DFT results

At the GGA-PBE level, the (11-20) face of copper iron diselenide (CuFeSe2) (space group #156) (5.9 Å thick layer) shows a workfunction of 5.31 eV.
According to GGA-PBE, the (11-20) surface of CuPt-ordered InGaSb2 (space group R3m) (11.4 Å film) has an ionization potential (IP) of 4.52 eV.